YP$_{5}$ (yttrium pentaphosphide) (P2$_{1}$/m), +1% [100] uniaxial strain | MACE-MPA-0+D3(BJ) (machine-learned potential) | V/N: 19.8 Å3/atom
CoNiAl$_{2}$ (Pmma), -1% (010) biaxial strain | DFT-PBEsol | V/N: 11.4 Å3/atom
Ge$_{3}$S$_{4}$Se$_{2}$, two-dimensional structure, at the lattice parameters of Sn$_{3}$S$_{4}$Se$_{2}$ | DFT-PBEsol | calculated bandgap: 0.36 eV
CrSi$_{2}$ (chromium disilicide) (Fddd), sheared by +2.25% between the [010] and [100] axes | PBE0-1/3 | calculated E$_{g}$^dir: 2.205 eV | median optical excitation energy: 5.294 eV [experimental value: unstrained CrSi2 (P6222): smallest direct gap = 0.67 eV (optical absorption)]